RPBE on rescaled rev-vdW-DF2 geometries predicts that C in-diffusion at Ru(10-15) (stepped surface) (1.0 C nm⁻², initial state: lowest-energy site ≤ 2.15 Å deep, final state: lowest-energy site 2.15–4.3 Å deep) (remark: not checked against measurements; not the effective barrier, as the route passes a lower minimum that would trap the atom) has a transition-state energy relative to the initial state, excluding zero-point energy of 2.29 eV.
HSE06 ΔSCF on r2SCAN+rVV10 geometries gives a C atom (in C9H21O3Ti; bonded to H, O and 2 C; one of 3 alike) of the adsorbed product of the step O-H* + Ti(OiPr)4 → O-Ti(OiPr)3* + iPrOH on OH/H-terminated Ge(100)-(2×1) (one of each per dimer, all OH on the same side of the dimer row) (adsorbed at an areal density of 0.78/nm²) (remark: its lab check passed, but had no case like this; the product may have lower forms) a C 1s core-level binding energy (CLBE, from the surface's pre-adsorption vacuum level, aligned to one measured peak) of 291.33 eV.
HSE gives a Zr–La defect pair (ZrHf–LaHf) in monoclinic hafnium dioxide (total magnetic moment 2 μB for q = +1 and 1 μB for q = 0) (remark: such values missed their lab check) a ħω_eff, charge state q = +1, along the +1/0 configuration coordinate of 33 meV, a lattice relaxation energy in charge state 0, starting from the relaxed structure of charge state +1 of 1.49 eV, a Huang–Rhys factor S for relaxation in charge state 0 from the geometry of charge state +1 of 38, a ħω_eff, charge state q = 0, along the +1/0 configuration coordinate of 35 meV and an emission linewidth at 0 K for electron capture by the +1 charge state of 0.66 eV.
r²SCAN predicts that a substitutional Au impurity at the Si site (AuSi) in ZrSi2 (zirconium disilicide) (Cmcm) (most stable of the symmetry-inequivalent sites) has a Bader charge on Au of -1.08 e, a magnetic moment on the Au atom of 0 μ_B, a defect relaxation volume of 3.6 Å3, a shortest gold-silicon distance of 2.59 Å and a shortest gold-zirconium distance of 2.91 Å.
r2SCAN on HSE06 geometries predicts that a Mn–In defect pair (MnGa–InGa) in GaN (gallium(III) nitride) (charge +1, spin 3/2, about C1 symmetry, nucleus: N with 1 Mn at 1.88 Å and 3 Ga at 1.99 to 2.01 Å, 1.88 Å from the atom with the most spin) (remark: in a test radical the isotropic part was over 25% off the all-electron value) has an isotropic hyperfine parameter A_iso of ¹⁴N of -1.89 MHz and an axial part b of the ¹⁴N hyperfine interaction (A∥ = a_iso + 2b) of -1.66 MHz.
HSE06 on r2SCAN geometries predicts that a Zn atom (bonded to 4 O; 3.93 Å from the defect) at an O vacancy with one H 2.9 Å away (charge -1; as H on metal; the missing O was bonded to 1 In and 3 Zn; the metals nearest to the vacant site are Zn at 1.5 Å, Zn at 1.6 Å, Zn at 1.9 Å, In at 2.7 Å and In at 2.9 Å) in indium zinc oxide (amorphous, 1 In per 2 Zn) (remark: such values missed their lab check; a learned potential made the glass; metals trap two of the electrons, and in HSE06 such forms are almost never as stable as charge +1) has a ⁶⁷Zn quadrupole coupling C_Q (eQV_zz/h) of 29.9 MHz.
ωB97M-V/C-PCM//B3LYP-D4 gives HF2⁻(aq) with NH4⁺(aq) cleaving the Si-Si bond of SiHF-Si on an edge of a ten-atom silicon cluster capped with H modelling a (100) surface (associative reaction path, 1 M etchant as a preformed complex, 3 added explicit waters) (remark: this method missed its lab check; the change with temperature is unreliable) a lg(k/s⁻¹) per bond from Eyring theory at 80 °C and c(preassociated etchant) = 1 mol/L of 1.7.
harmonic transition-state theory on RPBE//rev-vdW-DF2 gives Al(CH3)3* → Al(CH3)2* + CH3* on Mo(321) precovered with 5.4 Al atoms/nm² (in-plane cell area 1.11 nm²) (remark: an adsorbed state may be short-lived; it may split as it lands; the barrier may be too low, as DFT didn't follow the whole path; may be too fast, as any rise to the separated fragments isn't counted) a log10 of the forward rate constant in s⁻¹ at 200 °C of 12.2, a log10 of the forward rate constant in s⁻¹ at 300 °C of 12.3 and a log10 of the forward rate constant in s⁻¹ at 400 °C of 12.3.